Simulation summary

With optB88-vdW//rev-vdW-DF2, we obtain for Al(C2H5) on Al/Rh-terminated RhAl(110) (remark: the same calculation in rev-vdW-DF2 missed its lab check) a formation energy (against Al(s), CH4(g) and H2(g)) of -0.31 eV.